{"compound": "CaAg3O(PO4)3", "space_group": "P21/m", "method": "r2SCAN", "bulk modulus [GPa]": 74}
{"compound": "MnSc2S4", "space_group": "C2/m", "method": "r2SCAN", "bulk modulus [GPa]": 66}
{"compound": "Th2Hg", "space_group": "I4/mcm", "method": "r2SCAN", "bulk modulus [GPa]": 74}
{"compound": "Y2RhIr3Ga4", "space_group": "P-4m2", "method": "r2SCAN", "bulk modulus [GPa]": 151}
{"compound": "Zr3Co2Ru", "space_group": "P4/mmm", "method": "r2SCAN", "bulk modulus [GPa]": 152}
{"compound": "orthorhombic CaBi2Ta2O9", "method": "r2SCAN", "bulk modulus [GPa]": 83}
{"compound": "C3H7O8Yb", "space_group": "P-1", "method": "r2SCAN+rVV10", "bulk modulus [GPa]": 29}
{"compound": "Ba2NiIrZn6", "space_group": "R-3m", "method": "r2SCAN", "bulk modulus [GPa]": 63}